Calculated properties

We ran HSE06 on monoclinic Cu₂Ga₂TeSe₃ (C2, #5) and found that its theoretical band gap is 1.29 eV. We ran HSE06 on quartz-type AlAsO₄ and found that its theoretical band gap is 6.32 eV. We ran r²SCAN on the (10-2) surface of Ag2TeO4 (C2/c) and found that its surface energy per unit area is 0.68 J m⁻². We ran r²SCAN on MnGa7Al24N32 (Cm) and found that its mass density is 3.99 g/cm³, its decomposition energy ΔEd (compound minus competing phases) is 25 meV atom⁻¹ and its cohesion energy is 5.46 eV per atom.